compound, symmetry, system, expt., method, remark, result
Na2H2S, "C2/c, #15", -, -, PBEsol, doubtful, electron band mass 0.42 m_e
ZnMgGeSeS3, "P1, #1", -, -, PBEsol, -, ρ 3.640 g/cm3; average nearest-neighbor distance 2.301 Å; lattice parameter along the a axis 5.386 Å; unit cell dimension b 5.491 Å; unit-cell parameter c 6.422 Å; average distance from S to its 3 nearest neighbors 2.345 Å
BaSrTa2N2O4, I4mm, -, -, SevenNet-0 (machine-learned potential), doubtful: the cell and its end members may not have kept one structure, alloy formation enthalpy from the P4mm parent compounds SrTaNO2 and BaTaNO2 4.369 meV atom⁻¹
W2V5Zr, "I4/mmm, #139", -, -, r2SCAN, -, ρ 9.950 g/cm3; average nearest-neighbor distance 2.684 Å; lattice parameter along the a axis 6.216 Å; unit-cell parameter c 6.165 Å; Zr-site bond length averaged over the 8 nearest neighbours 2.684 Å
SnGe5C2, R3m, -, -, PBEsol, -, density of states within about 0.2 eV of the Fermi energy 0.116 states/eV per atom
Ti2V2Pt, I4/mmm, -, -, r2SCAN, -, density of states within about 0.2 eV of the Fermi energy 0.944 states/eV per atom; ħω_p (directional average) 4.278 eV; free-carrier plasma energy in the ab plane 4.749 eV; c-axis Drude plasma frequency 3.131 eV; direction-averaged ρλ 9.247 10⁻¹⁶ Ω m²; basal-plane ρλ 7.662 10⁻¹⁶ Ω m²
In3GaAl2N6, P3m1, -, -, TASK, -, electron band mass 0.18 m_e
AcCsTeSe, "R3m, #160", "ε_[11-20] = -1%, uniaxial", -, MACE-MPA-0 (machine-learned potential), -, E_strain 0.565 meV atom⁻¹; uniaxial tensile stress (negative in compression) -0.415 GPa
PtIr3Mo2W2, "Cmm2, #35", -, -, PBEsol, -, bulk modulus K 344 GPa
NbLiK2O4, "I-4, #82", -, -, HSE06, -, theoretical energy gap 6.13 eV
CdLiCsTeSe, "C2221, #20", -, -, PBEsol, -, static dielectric constant ε0 10.8
Al6AsPS4, "C2/m, #12", lattice fixed to that of Sc6AsPS4, -, r2SCAN, -, minimum optical phonon frequency ω_min at the Γ point (imaginary modes negative) -59.06 cm^-1
Ti2SnS5Se, "Cm, #8", -, -, HSE06, -, theoretical energy gap 0.89 eV
ScCsSe2, "P-3m1, #164", -, -, LDA+SOC, -, hole effective mass (harmonic mean over directions) 0.345 m_e
BaNaP, "P-62m, #189", -, -, PBEsol, -, E_form -0.81 eV per atom
TiTe, Pnma, -, -, SCAN+rVV10, -, density of states within about 0.2 eV of the Fermi energy 0.660 states/eV per atom
L12 Pt3Ti, -, -, -, optB88-vdW, -, minimum optical phonon frequency ω_min at the Γ point (imaginary modes negative) 92.91 cm^-1
ZnCuTiGe, "Pmmm, #47", -, -, MS-B86bl, -, theoretical energy gap 0.00 eV
Sn2PbSi, P-6m2, -, -, HSE12s, -, density of states within about 0.2 eV of the Fermi energy 0.148 states/eV per atom
Cd6S3Se2Te, "C2/m, #12", -, -, TM, doubtful: it includes the strain energy of another functional's geometry, E_form -0.50 eV per atom
In3BP4, "P-4m2, #115", -, -, optB86b-vdW, -, theoretical minimum direct band gap 0.274 eV
InBiTa2O8, P-1, -, -, vdW-DF3-opt1, -, theoretical energy gap 3.13 eV
CuSi2P3, "Imm2, #44", -, -, SOGGA, -, average volume per atom 17.5 Å3/atom
Zr2Si, "I4/mcm, #140", -, resistivity = 49.4 μΩ cm (tetragonal), PBEsol, -, bulk resistivity at room temperature 19.2 μΩ·cm